1. InKS (space group Cmcm, orthorhombic), (001) slab, film thickness 9.0 Å: TM CBM depth below vacuum 2.6 eV
2. MnS6F2 (space group C2/m), sheet, 1 layer: r2SCAN+rVV10 (remark: not the ground state) CBM depth below vacuum 4.1 eV
3. AuK5Cl4 (space group C2/m, monoclinic), (010) slab, film thickness 4.4 Å: r2SCAN CBM depth below vacuum 1.1 eV
4. In3As2Sb (space group Cmc2_1, orthorhombic), (110) slab, film thickness 8.6 Å: LDA CBM depth below vacuum 4.0 eV
5. ZrHg3Se2Br6 (space group P2_1/c, monoclinic), (001) slab, film thickness 20.3 Å: PBEsol CBM depth below vacuum 4.6 eV
6. ScYCS (space group P6_3mc, hexagonal), (11-20) slab, film thickness 8.9 Å: r2SCAN+SOC CBM depth below vacuum 3.3 eV
7. Y4N2Te3 (space group C2/m), (010) surface, 8.1 Å film: r2SCAN CBM depth below vacuum 2.9 eV
8. Ba4SbI5 (space group C2/m, monoclinic), (100) slab, film thickness 10.1 Å: HSE12 CBM depth below vacuum 2.2 eV